Computed values

- thermal ALD of CuAl2 on Al/Cu-terminated θ-CuAl2(101) from Cu(P(CH3)3)Cp, then Al(CH3)3, doses: 10 Pa for 2 s then 100 Pa for 10 s, with 5 s purges: a mean-field microkinetic model on RPBE//rev-vdW-DF2 (worse than guessing on published processes) (remark: this model missed its lab check; the precursor already loosens a ligand as it lands; the model has no sink for the precursor's carbon, so any that stays limits growth; saturation is unsure, as dense layers rebuild the surface; no growth of CuAl2, with solid C favoured; that may be false, as this functional puts deposition too far uphill) net Al GPC at 100 °C -0.0073 atoms/nm², net Cu GPC at 100 °C 0.011 atoms/nm²
- thermal atomic layer deposition of NiAl on the aluminum-terminated (100) surface of NiAl from Ni(N,N'-diisopropylacetamidinate)2 followed by AlH(CH3)2, doses: 10 Pa for 2 s then 100 Pa for 10 s, with 5 s purges, iPr-amd: N,N'-diisopropylacetamidinate: a mean-field microkinetic model on rev-vdW-DF2 (worse than guessing on published processes) (remark: this model missed its lab check; the model has no sink for the precursor's carbon, so any that stays limits growth; the cycles deposit an excess of the co-reactant's metal, with solid AlN favoured; the co-reactant alone keeps depositing its own metal) net Al GPC at 200 °C 54000 atoms/nm², net Ni GPC at 200 °C 0.00 atoms/nm², net Al GPC at 300 °C 560000 atoms/nm², net Ni GPC at 300 °C 0.00 atoms/nm²
- thermal ALD of Ni2Al3 on Al-terminated Ni2Al3(10-11) from Ni(EtCp)2, then AlH3(N(CH3)3), doses: 10 Pa for 2 s then 100 Pa for 10 s, with 5 s purges: a mean-field microkinetic model on rev-vdW-DF2 (worse than guessing on published processes) (remark: this model missed its lab check; the model has no sink for the precursor's carbon, so any that stays limits growth; the cycles deposit an excess of the co-reactant's metal, with solid AlN favoured; the co-reactant alone keeps depositing its own metal) net Al GPC at 400 °C 1.1e+07 atoms/nm², net Ni GPC at 400 °C 0.032 atoms/nm²